Computed values

r2SCAN run on Ti3Hg2B4 (No. 71), (001)-oriented surface finished: E_surf = 0.4 J/m2
r2SCAN+rVV10 run on LiCu2SbS4 (No. 82), (101)-oriented surface (remark: may be polar) finished: E_surf = 0.7 J/m2
r2SCAN run on TbNiIn (No. 189), (10-11)-oriented surface, spin-unpolarized finished: E_surf = 1.3 J/m2
r2SCAN run on Be3Rh2I12 (No. 177), (0001)-oriented surface finished: E_surf = 0.0 J/m2
r2SCAN run on BeRh2O4 (No. 62), (121)-oriented surface finished: E_surf = 2.1 J/m2
r2SCAN run on Hf4TlGaPbN2 (No. 156), (10-10)-oriented surface finished: E_surf = 1.2 J/m2
r2SCAN run on Co5Ni2Pt5 (No. 123), (112)-oriented surface finished: E_surf = 2.0 J/m2
r2SCAN+D4 run on Ta2Se (No. 129), (001)-oriented surface finished: E_surf = 0.2 J/m2
r2SCAN+rVV10 run on Y4Ag2Sb (No. 122), (112)-oriented surface finished: E_surf = 1.2 J/m2
r2SCAN+rVV10 run on CuPt-type InGaAs2, (01-18)-oriented surface finished: E_surf = 0.7 J/m2
r2SCAN+rVV10 run on Tl2Sn2S5 (No. 15), (13-2)-oriented surface finished: E_surf = 0.4 J/m2
r2SCAN run on KTlO2 (R-3m), (10-14) surface finished: E_surf = 0.4 J/m2